Ga1 Pr2(001) slab (No. 62); r²SCAN+rVV10; surface energy: 1.06 J/m2
ErCu2In (Fm-3m), (100) surface; PBEsol; surface energy: 1.50 J/m2